Task: estimate the DFT (r2SCAN) result for LiZn2BO4 [Pmn21].
Answer: electron Fröhlich coupling constant α 1.48, large electron polaron binding energy 123.8 meV, Fröhlich coupling constant for holes 3.51, E$_b$ of the large hole polaron 302.0 meV, ε$_∞$ (polaron model input) 3.35 and static relative permittivity ε$_s$ entering the polaron model 8.1